| compound | method | remark | solute–vacancy binding energy [eV] | exchange barrier E<sub>ex</sub> [eV] |
|---|---|---|---|---|
| Sn impurity in Cu at 425 °C and +0.7 GPa | DFT (PBEsol) | positive pressure is hydrostatic tension | 0.362 | 0.412 |